First-principles data

OCH₃-terminated α-cristobalite SiO₂(101) at 4.9 OCH₃ nm⁻², etch step (*O)3Si(OCH3) + H2O(g) → (*O)3Si(OH) + CH3OH(g) (H2O replacing OCH3), cell area 1.63 nm²
functional: HSE06-D3(BJ)//r2SCAN+rVV10 with a CCSD(T) cluster correction
remark: r2SCAN+rVV10 missed its lab check on barriers
activation barrier (from the adsorbed state): 1.67 eV
transition-state energy (relative to the separated reactants): 1.27 eV
reverse barrier (from the adsorbed products): 1.44 eV

Zr₂Al₂O₇ glass, reaction Zr-O + NH3 → Zr-NH2 + H-O of one molecule with one Zr-O bond, for a single typical 2.17 Å bond, target Zr 7-fold coordinated by O, leaving O attached to 1 Al and 2 Zr at 97° and 107° to the bond
functional: r2SCAN+rVV10
remark: barely checked against measurements; a learned potential made the glass; other bonds change too; probably about 0.2 eV too low, to judge by coupled cluster on molecules; the search is unsure in glasses with a metal; includes the molecule's move from another atom, where it may react more easily; the attacked bond doesn't fully break
activation barrier (from the molecule's lowest state beside the bond): 2.11 eV